First-principles data

- wurtzite GaN co-doped with Be (4.17% of cation sites) and Si (4.17% of cation sites), 0 GPa, Ga44Be2Si2N48 quasirandom supercell, single configuration, one polar domain: DFT (PBEsol) (remark: not checked against measurements) C11 349 GPa, C12 128 GPa, C13 92 GPa, C33 386 GPa, C44 94 GPa
- polar orthorhombic (Pca21) ZrO2 with Ga on 3.12% of the cation sites and V on 3.12% of the cation sites, stress-free, one quasi-random Zr30GaVO64 cell, single domain, axis 1 the long one and 3 along the polarization as counted from fluorite: DFT (r2SCAN) (remark: not checked against measurements) C11 285 GPa, C22 370 GPa, C33 374 GPa, C23 125 GPa, C13 86 GPa, C12 111 GPa